First-principles data

When the splitting of a free WF2 molecule into neutral WF and F fragments is calculated with ωB97M-V//ωB97X-D3(BJ) (remark: not checked against measurements; a ground state's spin is unsure), the bond dissociation energy at 0 K is 6.61 eV. We ran ωB97M-V//PBE0-D3(BJ) on the gas-phase reaction V(NtBu)(OiPr)3 → V(NtBu)(OH)(OiPr)2 + propene (remark: not checked against measurements) and found that its activation enthalpy at 298 K (one step) is 255.3 kJ/mol, its Gibbs energy of activation at 298 K and 1 bar (one step) is 250 kJ/mol, its Gibbs energy of activation at 500 K and 1 bar (one step) is 247 kJ/mol and its Gibbs energy of activation at 700 K and 1 bar (one step) is 243 kJ/mol. When the splitting of a free AsH(SiH3) molecule into neutral As(SiH3) and H fragments is calculated with CCSD(T)//ωB97X-D3(BJ) (remark: not checked against measurements), the bond dissociation energy at 0 K is 2.89 eV. We ran r2SCAN+rVV10 on the reaction N-H* + SiMe(NMe2)3 → N-SiMe(NMe2)2* + HNMe2 (first ligand exchange) on NH2/NH-terminated β-Si3N4(0001) (6.0 NH2 nm⁻², 6.0 NH nm⁻²) (1.50 nm² surface cell) and found that its H-N distance at the transition state (a bond that the reaction forms) is 1.04 Å, its Si-N distance at the transition state (a bond that the reaction forms) is 2.48 Å, its N-H distance at the transition state (a bond that the reaction breaks) is 1.96 Å, its Si-N distance at the transition state (a bond that the reaction breaks) is 1.89 Å and its lower bound on the transition state's imaginary frequency is 112 cm-1. When the band of the Si-H stretch of SiH bonded to Ge (mixed with the Ge-H stretch of GeH bonded to three Ge; one mode per cell) at the reacting site after the step SiH3* → SiH* + H2(g) (at two bonded surface atoms (Ge-SiH3 and Ge-H)) on otherwise hydrogen-covered germanium (110) face (cell area 1.4 nm²) is calculated with rev-vdW-DF2 (remark: the product may have lower forms), the mean length of the stretching bonds is 1.527 Å. We ran RPBE//rev-vdW-DF2 on *CH2C(C)NCHC → *CHC(C)NCHC + *H over Ni(111) (remark: not checked against measurements) and found that its reaction energy (each species adsorbed separately) is 0.17 eV. When a Ga atom (neighbours O at 1.81, 1.82 and 1.87 Å; nearest metal Ga at 2.80 Å; 1.83 Å from the defect) with the most spin in its sphere at an O vacancy holding one H (charge 0; as H on metal; the missing O was bonded to 2 Ga and 1 Zn; nearest metals Ga at 1.7 Å, Ga at 1.8 Å, Zn at 2.4 Å, Ga at 2.9 Å and Ga at 3.1 Å) in amorphous Ga-Zn-O with Ga:Zn = 5:1 is calculated with LAK on r2SCAN geometries (remark: not checked against measurements; a learned potential made the glass; the isotropic part lacks core polarization; this form is never the stable one in HSE06), the isotropic ⁶⁹Ga hyperfine coupling is 1144 MHz, the principal ⁶⁹Ga hyperfine value (smallest in size) is 1069 MHz, the principal ⁶⁹Ga hyperfine value (middle in size) is 1070 MHz and the principal ⁶⁹Ga hyperfine value (largest in size) is 1292 MHz. When an O atom (neighbours Ga at 1.85 Å (which has 5 O), Zn at 1.97 Å (5 O), Zn at 1.98 Å (5 O); 2.31 Å from the defect) with the most spin in its sphere at interstitial H (charge 0; as H on metal; nearest metals Zn at 1.8 Å, Zn at 1.8 Å, Zn at 2.8 Å, Ga at 3.1 Å and Ga at 3.1 Å) in a-InGaZnO4 (low density, 5.53 g/cc) is calculated with HSE06 on r2SCAN geometries (remark: a learned potential made the glass; the structure isn't a minimum in HSE06; this form is never the stable one in HSE06), the net s spin on the atom (in its PAW sphere) is 0.006 electrons and the net p spin on the atom (in its PAW sphere) is 0.222 electrons. When the electron-attachment-induced cleavage of vapor-phase SiCl2BrI into neutral SiCl2Br and the atomic iodine anion is calculated with PBE0-D3(BJ)//ωB97X-D3(BJ) (remark: not checked against measurements), the thermochemical threshold energy at 0 K is 0.04 eV. When a surface Al atom (bonded to 5 O; 0.7 Å below the adsorbate-free surface's top heavy atom) beside reacted AlMe3 (split into CH3Al (on O) and 2 × CH3 (on Al)) on bare α-Al2O3(0001) (coverage 0.73 per nm²) is calculated with HSE06 ΔSCF on r2SCAN+rVV10 geometries (remark: its lab check passed, but had no case like this; its calibration, in a metal, may not carry over; other products may be lower), the core-level Al 2p3/2 binding energy (from the vacuum level of the adsorbate-free surface, calibrated to one measured line) is 78.60 eV. When the gas-phase dissociation Ir(EtCp)(CO)2 → Ir(EtCp)(CO) + CO is calculated with ωB97M-V//ωB97X-D3(BJ) (remark: not checked against measurements; a ground state's spin is unsure), the bond dissociation energy at 0 K is 2.81 eV. When Al_Ti defect at a depth of 1.0 Å in Si-terminated C49-TiSi2(021) (axes a < c < b, Al relaxes off the site) is calculated with rev-vdW-DF2 (remark: this method missed its lab check on pure metals; the real surface would probably be partly covered by its own adatoms; reference state: metastable, as a structure with a displaced host atom lies lower), the segregation energy (from the like site 4.5 Å deep, negative if this site is favored) is -1.36 eV. When the gas-phase reaction CH3CH(CH3)NC(CH3)NC(CH3)CH3 → CH3C(CH3)NC(CH3)NH + CH3CHCH2 is calculated with ωB97M-V//PBE0-D3(BJ) (remark: this method missed its lab check on main-group barriers), the activation enthalpy at 298 K (one step) is 281.5 kJ/mol. We ran scalar-relativistic r2SCAN on the isolated neutral P–Pt diatomic system (different orbitals for different spins, lowest state found) and found that its expectation value of S² (2 Å apart) is 0.76. We ran r2SCAN+rVV10 on GaN:Y (16.7 cat%), layered hexagonal structure with the layers fixed flat (epitaxially strained to the (0001) plane of the wurtzite phase at +3% biaxial strain, single Ga40Y8N48 SQS) (remark: not checked against measurements) and found that its energy relative to the wurtzite film is 321.4 meV per formula unit. We ran DFT-r2SCAN on an O atom (bonded to 2 In and 1 Ga; 3.66 Å from the defect) at an O vacancy (charge 0; the missing O was bonded to 3 In and 1 Ga; nearest metals Ga at 1.5 Å, In at 1.8 Å, In at 2.3 Å, In at 2.8 Å and In at 3.8 Å) in a-InGaZnO (In:Ga:Zn = 4:1:1) (remark: not checked against measurements; a learned potential made the glass; with the core hole its sign may differ) and found that its initial-state O 1s binding-energy shift (relative to its element's mean in the defect-free film) is -0.16 eV and its initial-state O 1s binding-energy shift (relative to the same atom without the defect) is -0.01 eV.